{"compound": "amorphous SiO2 with 4.1 OH per nm²", "system": "full inhibitor layer of benzoic acid (bound by PhCOOH + OH* → C7H5O2* + H2O), 1.45 nm² cell, 3.4 molecules per nm²", "method": "r2SCAN+rVV10", "remark": "one patch of a glass that a learned potential made; the slab has a lower form", "mean surface-adsorbate O-Si bond length [Å]": 1.65, "mean Q_Bader of a molecule's largest adsorbed fragment [e]": -0.84, "μ_cell(inhibited) − μ_cell(uninhibited), positive for the positive end outward [e Å]": 0.96}